Simulation summary

At the DFT-r2SCAN level, rhombohedral Y2Zn16Al in No. 160 shows a volume of 15.5 Å^3/atom.
At the r²SCAN+rVV10 level, triclinic Ge3Se5F2 in No. 2 shows a volume of 25.4 Å^3/atom.
At the DFT-r2SCAN level, Ca3Zr5O13 in P-1 shows a volume of 13.5 Å^3/atom.
At the r²SCAN+rVV10 level, monoclinic Al2Te2S in No. 9 shows a volume of 28.9 Å^3/atom.
At the r²SCAN+rVV10 level, GaCH3Te in P312 shows a volume of 15.9 Å^3/atom.
According to DFT-r2SCAN, NaBeN in P4/nmm has a volume of 9.5 Å^3/atom.
At the r²SCAN+U level, monoclinic FeOF in No. 10 shows a volume of 10.9 Å^3/atom.
According to DFT-HSE06, tetragonal MgBeTe2 in No. 122 has a volume of 27.5 Å^3/atom.